Computed values

We ran r²SCAN on brittle cleavage on a (111) plane containing an interstitial fluorine layer in Al [Fm-3m, #225] (F areal density 3.63 nm⁻², i.e. 1 per 4 in-plane primitive cells, uncharged cell, interlayer spacing 2.30 Å at the cut) (remark: not checked against measurements) and found that its change in relaxed work of separation per F atom (bulk-to-surface segregation energy, negative if embrittling) is -2.16 eV, its relaxed (W_sep − W_sep,pure)/W_sep,pure is -66.3 % and its relaxed work of separation W_sep (both surfaces combined) is 0.636 J m⁻².